Computed values

Calculations on the (110) surface of FeCoGaSi (F-43m) (5.9 Å film) with DFT (PBEsol) yield a WF of 4.96 eV.
Calculations on a (110)-oriented Co3In2O8 surface (C2/m) (14.8 Å film) with DFT (PBEsol) yield a WF of 5.31 eV.
With DFT (PBEsol), we obtain for a (110)-oriented Ti3MoRh2 surface (P4/mmm) (4.4 Å film) a WF of 4.42 eV.
Calculations on a (100)-oriented CaNi2P4 surface (Fddd) (6.4 Å film) with r2SCAN+rVV10 yield a WF of 4.37 eV.
Calculations on the (110) surface of SrCa5Zn4 (P4/mmm) (10.4 Å film) with r2SCAN meta-GGA yield a WF of 2.93 eV.
With r2SCAN meta-GGA, we obtain for a (001) film of SrPtIn (about 14 Å thick (on the ordered crystal's own axes), with Au for the outermost Pt) a WF of 3.55 eV.
Calculations on a (10-10) film of SrLa2Cu6 (about 13 Å thick ({11-20} on the underlying hexagonal axes)) with WC yield a WF of 3.00 eV.
With SG4, we obtain for a (101)-oriented ThAsS surface (P4/nmm) (3.6 Å film) a WF of 3.65 eV.
With SG4, we obtain for the (10-10) surface of Sr2Au3Al6 (P-62m) (13.7 Å film) a WF of 3.08 eV.
Calculations on the (010) surface of Zr2TiIr2In3 (Amm2) (12.9 Å film) with HSE06 hybrid DFT yield a WF of 3.90 eV.
With rVV10, we obtain for a sheet of Hf3S2SeTe3 (P31m) (2 layers) (remark: doubtful) a WF of 4.79 eV.
With mBEEF, we obtain for a sheet of PtSnNb2S8 (Pm) (1 layer) a WF of 6.15 eV.
Calculations on the (100) surface of Ag2In (Pnma) (11.9 Å film) with HSE06 hybrid DFT yield a WF of 4.24 eV.
With DFT (PBEsol), we obtain for a (100)-oriented Ru6Pt surface (C2/m) (8.8 Å film) a WF of 4.76 eV.
With r2SCAN meta-GGA, we obtain for a (110)-oriented Fe2PtPdNi2 surface (P4/mmm) (3.7 Å film) a WF of 4.84 eV.
Calculations on a (100)-oriented tetragonal Heusler FeRh2Sn surface (4.1 Å film) with HSE03 yield a WF of 4.34 eV.